DFT results

Experimentally, Ce3Te4 (I-43d) has a formation enthalpy of -1140 kJ/mol (calorimetry). We ran vdW-DF2 on Ce3Te4 (cerium telluride) (I-43d, No. 220) (remark: doubtful: it includes the strain energy of another functional's geometry) and found that its formation energy is -1.3 eV per atom.

We ran HSE06 on the Y-Cd-Al compound YCd2Al2 (I4/mmm, No. 139) and found that its formation energy is -0.2 eV per atom.

We ran r2SCAN on SnGe9 (tin germanide) (I-4m2, No. 119) and found that its formation energy is 0.0 eV per atom.

When Al5Sb3As2 (C2) is calculated with PBEsol, the formation energy is -0.2 eV per atom.

When MoSi3C4 (Fmm2, No. 42) (chemically ordered, Aem2) is calculated with r2SCAN, the formation energy is 0.1 eV per atom.

We ran GAM on Ti2Pt6B (Fm-3m) and found that its formation energy is -0.5 eV per atom.

We ran WC on Pb3MgS4 (Pmm2) (remark: doubtful: it includes the strain energy of another functional's geometry) and found that its formation energy is -0.7 eV per atom.

We ran SevenNet-l3i5 (machine-learned potential) on CdAu2Ga (P63/mmc) and found that its formation energy is -0.2 eV per atom.

When Bi2S2Se (R-3m, No. 166) is calculated with HSE06+D3(BJ) (remark: doubtful: it includes the strain energy of another functional's geometry), the formation energy is -0.4 eV per atom.

When the Mg-La-Ag-Pb compound MgLaAgPb2 (I-4m2, No. 119) is calculated with TPSS, the formation energy is -0.3 eV per atom.

When RbCuAg2Se2 (rubidium copper silver selenide) (C2/m, No. 12) is calculated with r²SCAN+D3(BJ)-ATM, the formation energy is -0.5 eV per atom.

We ran PBEsol on Pt2Zr2O (platinum zirconium oxide) (P4/mmm, No. 123) and found that its formation energy is -1.2 eV per atom.

We ran r2SCAN on Ba2LaIrO6 (barium lanthanum iridium oxide) (C2/m, No. 12) and found that its formation energy is -2.6 eV per atom.

When ZnGa2SnO6 (R3) is calculated with r2SCAN, the formation energy is -1.9 eV per atom.

We ran r2SCAN on NaLaHf2O6 (sodium lanthanum hafnium oxide) (R3, No. 146) and found that its formation energy is -3.5 eV per atom.

We ran HSE06 on ScHfNi4Si2 (scandium hafnium nickel silicide) (Amm2, No. 38) and found that its formation energy is -0.8 eV per atom.

When MgCuPI (Pmm2) is calculated with SCAN (remark: doubtful: it includes the strain energy of another functional's geometry), the formation energy is -0.4 eV per atom.

When Cs2NaAlI6 (cesium sodium aluminum iodide) (P-3m1, No. 164) is calculated with PBEsol, the formation energy is -1.3 eV per atom.

We ran WC on InAlNSb (P3m1, No. 156) (remark: doubtful: it includes the strain energy of another functional's geometry) and found that its formation energy is -0.2 eV per atom.

We ran r2SCAN on NbW2Te6 (niobium tungsten telluride) (Cm, No. 8) (remark: doubtful: it includes the strain energy of another functional's geometry) and found that its formation energy is -0.2 eV per atom.

We ran PBEsol on Ca2ScBiO6 (calcium scandium bismuth oxide) (Fm-3m, No. 225) and found that its formation energy is -2.3 eV per atom.

We ran HSE06+D3(BJ) on Ca6SO2Cl6 (P-31m) and found that its formation energy is -2.7 eV per atom.

When BaAgAuSiTe3Se (P1, No. 1) is calculated with r2SCAN, the formation energy is -0.7 eV per atom.

Measurements on GeSe2 (phase not stated) find a formation enthalpy of -93.2 kJ/mol (single crystal, 298.15 K, mean of two discrepant calorimetric methods, uncertainty 12 kJ/mol, fluorine combustion). We ran PET-MAD-S 1.6 (machine-learned potential) on GeSe2 (P-3m1) (remark: doubtful: it includes the strain energy of another functional's geometry) and found that its formation energy is -0.1 eV per atom.

We ran PBEsol on Hg2SeTe (C2, No. 5) and found that its formation energy is -0.2 eV per atom.

We ran r²SCAN+D3(BJ) on Sn2PtS6 (tin platinum sulfide) (C2/m, No. 12) and found that its formation energy is -0.6 eV per atom.

We ran PET-MAD-S 1.6 (machine-learned potential) on CsMgAlP2 (cesium magnesium aluminum phosphide) (C2/m, No. 12) and found that its formation energy is -0.8 eV per atom.

When ScCu3P2 (scandium copper phosphide) (P-3m1, No. 164) is calculated with r²SCAN-L, the formation energy is -0.5 eV per atom.

When VW2Se6 (vanadium tungsten selenide) (P-31m, No. 162) is calculated with r²SCAN+rVV10, the formation energy is -0.5 eV per atom.

When BiVF6 (bismuth vanadium fluoride) (R-3, No. 148) is calculated with WC (remark: doubtful: it relaxed to a cell whose proportions differ from the given one's by over 8%), the formation energy is -2.7 eV per atom.

We ran PET-OMAD-S (machine-learned potential) on the Rh-Pd compound RhPd8 (I4/mmm, No. 139) and found that its formation energy is 0.0 eV per atom.

When Heusler ZrPd2In is calculated with HSE06, the formation energy is -0.9 eV per atom.